Formula, Case, Functional, Remark, Result
InGaZnO4 in the amorphous phase, "mean spectrum of 8 random O atoms, defect-free, quenched sample 6, 1 eV broadening, energy scale calibrated to ZnO's measured peak", r2SCAN with a full core hole, not checked against measurements; a learned potential made the glass, maximum cross section σ_max of the sole O K-edge absorption peak 1.04 Mb
amorphous In-Ga-Zn oxide (In:Ga:Zn = 3:1:2), "O atom (neighbours Ga at 1.88 Å (which has 4 O), Zn at 1.90 Å (4 O), Zn at 1.95 Å (4 O), Zn at 2.10 Å (4 O)), defect-free, quenched sample 4, 1 eV broadening, energy scale calibrated to ZnO's measured peak", r2SCAN with a full core hole, not checked against measurements; a learned potential made the glass, O K-edge absorption cross section at the 1st of 2 peaks 1.30 Mb; maximum cross-section σ_max of O K-edge absorption peak 2 of 2 0.38 Mb